DFT results

r2SCAN+rVV10 gives a Cu monomer at a close-packed step on Mo(110) (remark: the slab's magnetism may be an artefact) a distance to the closest Mo atom at the foot of the step of 2.46 Å, a q_Bader at the step foot of -0.34 e and a Hirshfeld spin moment, absolute value, at the step's foot of 0.00 μ_B.